1. Sc<sub>16</sub>MnAl<sub>47</sub> (space group I4/mmm), (1 1 0) facet: DFT-r2SCAN specific surface energy 1.46 J/m^2
2. Au<sub>7</sub>Zn (space group Fm-3m): r2SCAN+rVV10 density ρ 17.77 g cm⁻³, ΔE vs. competing phases 21 meV atom⁻¹, E<sub>coh</sub> 3.60 eV atom⁻¹, density of states at the Fermi energy 0.30 per eV per atom
3. CsNaTe (space group P4/nmm): HSE06+D3 net spin moment 0.00 μB/atom
4. Sc<sub>3</sub>SbN<sub>2</sub> (space group P6<sub>3</sub>/mmc): r2SCAN+rVV10 cell volume per atom 14.8 A^3/atom